When GeSi$_{3}$ in Cm, no. 8 (uniaxial strain ε = -0.5% along [100]) is calculated with SevenNet-l3i5 (machine-learned potential), the volume is 21.1 Å³/atom. We ran SevenNet-0 (machine-learned potential) on Na$_{3}$CuO$_{3}$ in P4$_{2}$/mnm, no. 136 (+0.75% (110) biaxial strain) and found that its energy relative to the unstrained cell is 0.527 meV/atom and its mean in-plane stress, positive in tension is 0.806 GPa. We ran PBE+U on Ag2MnNiO4 in C2/c and found that its formation energy is -1.01 eV/atom. We ran rSCAN on ScBa$_{2}$Cu$_{3}$O$_{7}$ in Pmmm, no. 47 and found that its calculated band gap is 0.00 eV. We ran DFT (LDA) on KLaTi$_{2}$O$_{6}$ in P4/mmm, no. 123 (uniaxial strain ε = +1.5% along [100]) and found that its lattice constant c is 7.716 Å, its density is 5.301 g/cm³, its mean distance to the nearest neighbour is 2.077 Å, its shortest distance from K to its first shell of neighbours is 2.740 Å, its longest distance from K to its first shell of neighbours is 2.862 Å and its mean transverse strain is -0.337 %. When Cd$_{2}$SSe in Amm2, no. 38 is calculated with DFT (LDA) (remark: doubtful), the density of states within about 0.2 eV of the Fermi level is 0.071 states/eV per atom. We ran PBE+U on CoO in R3m (-2% biaxial strain in the (0001) plane) and found that its largest spin moment on one atom is 2.551 μB. As measured, unstrained CoO (NaCl type, Fm-3m) has an ordered moment of 3.8 μB (for Co, extrapolated to 0 K). When a sheet of W2Se3S (+4.8% biaxial strain in its plane) is calculated with GFN1-xTB (tight binding), the calculated band gap is 1.18 eV. We ran DFT-PBEsol on AlIn$_{3}$PSb$_{3}$ in R3m, no. 160 (remark: doubtful: the gap is so narrow that the bands may be inverted) and found that its mean electron effective mass is 0.03 m_e. When TaMoCo$_{2}$ in Cmmm, no. 65 is calculated with DFT (LDA), the formation energy is -0.11 eV/atom. We ran DFT-PBEsol on InGaPSb in Pm, no. 6 and found that its lattice constant a is 6.003 Å, its lattice constant b is 4.218 Å, its lattice constant c is 8.466 Å, its density is 5.225 g/cm³, its mean distance to the nearest neighbour is 2.506 Å and its β of the conventional cell is 90.07 °. When SnSiGe$_{2}$ in I$\bar{4}$2d, no. 122 (uniaxial strain ε = -1% along [001]) is calculated with DFT-PBE, the lattice constant a is 5.924 Å, the lattice constant c is 11.60 Å, the density is 4.765 g/cm³, the mean distance to the nearest neighbour is 2.495 Å, the shortest distance from Ge to its first shell of neighbours is 2.438 Å and the longest distance from Ge to its first shell of neighbours is 2.667 Å. We ran HSE06@PBE on SnSiO$_{4}$ in Imm2, no. 44 and found that its calculated smallest direct gap is 4.622 eV. When BiSbTe4 in C2/m is calculated with SevenNet-0 (machine-learned potential) (remark: doubtful: it relaxed to a cell whose proportions differ from the given one's by over 8%), the formation energy is -0.18 eV/atom. When Ag$_{5}$NiSn$_{2}$ in Pmm2, no. 25 is calculated with LAK, the density of states within about 0.2 eV of the Fermi level is 0.327 states/eV per atom. When NaSrIn$_{3}$P$_{4}$ in P$\bar{4}$3m, no. 215 is calculated with PBE+D3(BJ), the hole mass (harmonic mean over directions) is 0.164 m_e.